r2SCAN meta-GGA run on ZnZr4P (P4/mcc, no. 124) finished: reflectance (450 nm) = 52 %, reflectance (550 nm) = 56 %, reflectance (633 nm) = 59 %, reflectance (650 nm) = 59 %
r2SCAN meta-GGA run on Ra2CaAmO6 (P21/c) finished: sizes of spin moments (with spin-orbit coupling, Am) = 2.92 μB
r2SCAN meta-GGA run on HoCuGe (P63mc) finished: plasma frequency = 2.07 eV, rms Fermi velocity = 4.78 ×10⁵ m/s, resistivity times mean free path = 60.4 ×10⁻¹⁶ Ω m², lowest plasma frequency = 1.32 eV, highest plasma frequency = 2.35 eV, resistivity times mean free path along best axis = 48.0 ×10⁻¹⁶ Ω m²
r2SCAN meta-GGA run on Ir2ZrHfLa (I-4m2, no. 119) finished: width of hyperbolic range = 0.00 eV, mean interband ε2 from 800 to 2500 nm = 26
r2SCAN meta-GGA run on La2N2Se (C2/c, no. 15) finished: bulk over shear modulus = 1.66, longitudinal sound speed = 4.89 km/s, transverse sound speed = 2.83 km/s, mean sound speed = 3.14 km/s, Debye temperature = 343 K, minimum lattice thermal conductivity = 0.79 W/(m K)
r2SCAN+rVV10 run on SnBiAgS3 (P21/m, no. 11) finished: electron effective mass = 0.39 electron masses
r2SCAN+rVV10 run on BiCsP2S6 (P21, no. 4) finished: elastic constant (C44) = 11.1 GPa, elastic constant (C55) = 5.9 GPa, elastic constant (C66) = 6.7 GPa, elastic constant (C15) = -2.1 GPa, elastic constant (C25) = 0.0 GPa, elastic constant (C35) = 5.6 GPa
r2SCAN meta-GGA run on AgCuLa (C2/m, no. 12) finished: states at the Fermi level = 0.63 per eV per atom
r2SCAN meta-GGA run on Pd8Ti2Zr (C2/m, no. 12) finished: mean Bader charge (Zr) = 1.79 e, mean Bader charge (Ti) = 1.55 e, mean Bader charge (Pd) = -0.61 e
r2SCAN+rVV10 run on In3PS3 (Pmn21) finished: elastic constant (C44) = 18.2 GPa, elastic constant (C55) = 25.3 GPa, elastic constant (C66) = 4.3 GPa
r2SCAN+U run on Ni4O9P2 (P-1, no. 2) finished: nearest neighbours (P–O) = 1.53 Å, nearest neighbours (Ni–O) = 1.99 Å
HSE06 hybrid DFT run on MgLiSbO4 (Imma, no. 74) finished: calculated least direct gap = 4.63 eV, calculated band gap with spin-orbit coupling = 4.45 eV, calculated least direct gap with spin-orbit coupling = 4.63 eV